With r2SCAN+rVV10, we obtain for the (213) ZnIn$_2$SnP$_4$ surface (space group I$\bar{4}$) a surface energy per unit area of 1.04 J m-2.
Calculations on the (301) ThMn12-type TiBe$_{12}$ surface with r2SCAN meta-GGA yield a surface energy per unit area of 2.60 J m-2.
Calculations on the (11$\bar{2}$0) BaZn$_7$O$_8$ surface (space group P3m1) with r2SCAN meta-GGA yield a valence band maximum below the vacuum level of 5.11 eV.
With r2SCAN meta-GGA, we obtain for Ca$_2$YSbO$_6$ (space group R$\bar{3}$) a mass density of 4.80 g/cc, a decomposition energy ΔE$_d$ (compound minus competing phases) of 26 meV per atom and a cohesive energy per atom of 5.71 eV per atom.
With r2SCAN, against HSE06's band edges, we obtain for Cu on Mg's site in Bi2MgO5 (space group Pbca) a donor ionization energy of 0.90 eV and an ionization energy of the deepest defect level, measured from the nearer band edge of 0.76 eV.
Calculations on Cu$_2$CdGeTe$_3$S (space group Cm) with HSE06 hybrid DFT yield a theoretical E$_g$^dir of 0.78 eV and a theoretical band gap in the presence of spin-orbit coupling of 0.62 eV.
With r2SCAN meta-GGA, we obtain for CuHg$_2$AlS$_4$ (space group I$\bar{4}$2m) a bulk modulus K of 70 GPa.
With r2SCAN meta-GGA, we obtain for Y$_3$AsTe$_2$ (space group I4/mmm) a mean surface energy of the equilibrium morphology of 0.38 J m-2, an area fraction of the dominant facet family in the Wulff shape of 51 %, a flatness of the Wulff polyhedron of 1.93, an elongation of the Wulff shape of 1, a Wulff shape sphericity Ψ of 0.77 and a ΔE$_f$ (5 nm particle) of -1.553 eV per atom.
With r2SCAN meta-GGA, we obtain for the (100) Na$_2$AgIn$_3$ surface (space group Pmm2) (remark: on the first side of (100), next to In and Na) a dissociative adsorption barrier of gas-phase N$_2$ (r2SCAN) of 3.24 eV, an E$_a$(N$_2$* dissociation, r2SCAN) of 3.37 eV, a r²SCAN transition state energy for dissociative chemisorption of N$_2$ of 3.242 eV and an adsorption energy ΔE$_{ads}$ of N$_2$ dissociated into neighboring fragments, calculated with r2SCAN of 2.30 eV.
With HSE06 hybrid DFT, we obtain for CuHg2InSe4 (space group I-42m) a formation energy from the elements of -0.45 eV per atom.
Calculations on baddeleyite-type HfO$_2$ with r2SCAN meta-GGA yield a STH binding energy of 0.399 eV and a position of the hole polaron level relative to the valence band edge of 1.31 eV.
Calculations on Gd2Ti2O7 (space group Fd-3m) with r2SCAN meta-GGA yield a mass density of 6.58 g/cc, a decomposition energy ΔE$_d$ (compound minus competing phases) of -7 meV per atom and a cohesive energy per atom of 6.98 eV per atom. Experiment gives it a density of 6660 kg/m³, or 6.66 g/cm³.
Calculations on chromium substituting for silicon ($\mathrm{Cr_{Si}}$) in 6H-SiC (space group P6$_3$mc) with the study of a defect in DD-RSH-CAM (with r2SCAN's lattice and size correction) yield a DD-RSH-CAM acceptor ionisation energy of the defect, measured from the valence band edge of 2.27 eV and a DD-RSH-CAM depth of the defect's deepest level from the nearer band edge of 0.87 eV.
Calculations on Ag2MgSnS4 (space group P-42m) with r2SCAN meta-GGA yield a formation energy from the elements of -0.65 eV per atom.
With r2SCAN meta-GGA, we obtain for Ti$_2$Ga$_3$Al (space group Cmmm) a mass density of 5.96 g/cc, a decomposition energy ΔE$_d$ (compound minus competing phases) of 5 meV per atom, a cohesive energy per atom of 4.06 eV per atom and a density of states at the Fermi energy of 0.36 per eV per atom.
Calculations on CaCuSi$_2$ (space group P2$_1$/m) with r2SCAN meta-GGA yield a formation energy from the elements of -0.43 eV per atom.
With r2SCAN meta-GGA, we obtain for ZnInAsSe (space group R3m) an elastic shear modulus of 28 GPa and a Young modulus of 72 GPa.
With the study of adsorption in BEEF-vdW (on RPBE's structures), we obtain for the (010) surface of Fe2Pd6Cu (space group Fmmm) a σ(E$_{ads}$) of OH from the BEEF-vdW ensemble of 0.24 eV.
With HSE06 hybrid DFT, we obtain for Co$_8$AuGe$_8$Te$_7$ (space group P1) a theoretical VBM–CBM gap of 0.00 eV.
With r2SCAN+U, we obtain for Sr$_2$GdMoO$_6$ (space group P2$_1$/c) an O vacancy formation energy E$_{vac}$ at the surface of 3.72 eV.
With r2SCAN meta-GGA, we obtain for Gd$_2$TiO$_5$ (space group Pnma) an elongation of the Wulff shape of 1.209, a flatness of the Wulff polyhedron of 1.13, an area fraction of the dominant facet family in the Wulff shape of 51 %, a mean surface energy of the equilibrium morphology of 1.00 J m-2, a ΔE$_f$ (5 nm particle) of -3.546 eV per atom and a Wulff shape sphericity Ψ of 0.88.
With r2SCAN+rVV10, we obtain for Al$_2$BiSb (space group I$\bar{4}$2d) a mass density of 5.24 g/cc and a cohesive energy per atom of 3.31 eV per atom.
Calculations on the (001) GdMg$_2$Rh surface (space group Cmcm) with r2SCAN meta-GGA yield an E$_{vac}$ − E$_F$ of 3.26 eV.
Calculations on Ag$_2$GaBSe$_4$ (space group I$\bar{4}$) with r2SCAN+rVV10 yield a formation energy from the elements of -0.32 eV per atom.
With r2SCAN meta-GGA, we obtain for Sc2MgCu3 (space group P-3m1) a magnetization M of 0.00 μB/atom.
With r2SCAN meta-GGA, we obtain for Ca$_7$AlIr$_{16}$O$_{48}$ (space group Cm) a bulk modulus K of 104 GPa.
With r2SCAN meta-GGA, we obtain for Fe$_5$Sn$_7$ (space group I4mm) a bulk modulus K of 65 GPa.
With r2SCAN meta-GGA, we obtain for the (010) MoRu$_3$P$_2$ surface (space group Pmn2$_1$) a surface energy per unit area of 2.59 J m-2.
With r2SCAN meta-GGA, we obtain for La$_3$Ge$_5$ (space group Fdd2) a mass density of 6.45 g/cc, a decomposition energy ΔE$_d$ (compound minus competing phases) of -18 meV per atom, a cohesive energy per atom of 4.75 eV per atom and a density of states at the Fermi energy of 0.50 per eV per atom.
Calculations on a neutral missing nitrogen atom ($\mathrm{v_{N}}$) in ScZr$_5$N$_6$ (space group C2/m) (N-rich) with r2SCAN meta-GGA yield a formation energy E$_f$ of 3.78 eV.
Calculations on YZr$_5$N$_4$ (space group C2/m) with r2SCANh yield a mass density of 6.62 g/cc and a decomposition energy ΔE$_d$ (compound minus competing phases) of 79 meV per atom.
With HSE06 hybrid DFT, we obtain for wurtzite-stannite Cu$_2$CdGeS$_4$ a minimum anti-site pair energy of 0.37 eV.